{"compound": "HfZr3O8", "space_group": "Cm", "system": "neutral Zr vacancy (site 1 of 3), 36-atom cell", "method": "GAM", "total spin magnetic moment of the cell [μ_B]": 2, "maximum local spin moment [μ_B]": 0.640}
{"compound": "Mg₂Cd₃ZnS₆", "space_group": "P3m1, trigonal", "system": "In_Cd (site 1 of 3), 1-in-12 replacement", "method": "PBEsol", "remark": "doubtful: the moment doesn't fit the electron count, so bands are partly filled on this k-mesh", "total spin magnetic moment of the cell [μ_B]": 0.556, "maximum local spin moment [μ_B]": 0.103}
{"compound": "pyrochlore bismuth platinate", "system": "Cr_Pt, 1-in-8 replacement", "method": "PBEsol", "remark": "doubtful: the moment doesn't fit the electron count, so bands are partly filled on this k-mesh", "total spin magnetic moment of the cell [μ_B]": 2.108, "maximum local spin moment [μ_B]": 1.978}
{"compound": "Cu₃VS₃Se", "space_group": "R3m, rhombohedral", "system": "Cl_S, 1-in-12 replacement", "method": "r2SCAN", "total spin magnetic moment of the cell [μ_B]": 1, "maximum local spin moment [μ_B]": 0.996}
{"compound": "Mg4Zn4S7Se", "space_group": "P3m1", "system": "neutral Zn vacancy (site 3 of 4), 48-atom cell", "method": "PBEsol", "remark": "doubtful: the moment doesn't fit the electron count, so bands are partly filled on this k-mesh", "total spin magnetic moment of the cell [μ_B]": 1.736, "maximum local spin moment [μ_B]": 0.257}
{"compound": "ZrSiO4", "space_group": "I41/amd", "system": "Na substituting for Si, 1 in 6", "method": "r2SCAN", "total spin magnetic moment of the cell [μ_B]": 3, "maximum local spin moment [μ_B]": 0.866}
{"compound": "hexagonal InGaO3", "space_group": "P63/mmc", "system": "Ni substituting for Ga, 1 in 8", "method": "BEEF-vdW", "total spin magnetic moment of the cell [μ_B]": 1.001, "maximum local spin moment [μ_B]": 0.749}
{"compound": "α-manganese sesquioxide", "space_group": "Ia3̄, cubic", "system": "neutral V_Mn (site 1 of 2), cell size N_atoms = 40", "method": "r2SCAN", "total spin magnetic moment of the cell [μ_B]": 57, "maximum local spin moment [μ_B]": 3.470}
{"compound": "ScY3O6", "space_group": "R-3, #148", "system": "Mn-on-Y substitution, dopant: Mn, 16.7%", "method": "WC", "total spin magnetic moment of the cell [μ_B]": 4, "maximum local spin moment [μ_B]": 3.596}
{"compound": "BaVS₂O₈", "space_group": "R3̄, rhombohedral", "system": "neutral v_O (3-fold site), cell size N_atoms = 36", "method": "r2SCAN+D3(BJ)", "total spin magnetic moment of the cell [μ_B]": 9, "maximum local spin moment [μ_B]": 2.419}
{"compound": "BaSr2Mn2Si4O14", "space_group": "C2", "system": "neutral Mn vacancy (4-fold site), 46-atom cell", "method": "r2SCAN", "total spin magnetic moment of the cell [μ_B]": 9, "maximum local spin moment [μ_B]": 3.376}
{"compound": "Ba₄PtO₆", "space_group": "R3̄c, rhombohedral", "system": "In_Pt, 1-in-4 replacement", "method": "LDA", "remark": "doubtful", "total spin magnetic moment of the cell [μ_B]": 0.070, "maximum local spin moment [μ_B]": 0.012}